Simulation summary

1. amorphous HfO2 with 6.7 OH per nm², surface O atom (bonded to 3 Hf; 3.9 Å below the adsorbate-free surface's top heavy atom) beside intact adsorbed Ta(NMe2)5, coverage 0.84 per nm²: r2SCAN on r2SCAN+rVV10 geometries (remark: one small patch, and a learned potential made the glass; a bond of the surface opens) Bader effective charge of oxygen in the ground state -1.27 e, Bader charge on core-ionised O, counting the hole's positive charge -0.78 e